Calculated properties

Compound  Symmetry  Case  Functional  Magnetic moment of Mn (at the transition state) [μB]
Mo2C  Pbcn  Mn migration by the interstitial mechanism, axes a < c < b  PBEsol on r2SCAN geometries  0